DFT results

Crystal & Symmetry & Method & ΔH_f [eV per atom] \\
\hline
InBiGaAlSb4 & I-4 & optB86b-vdW & 0.06 \\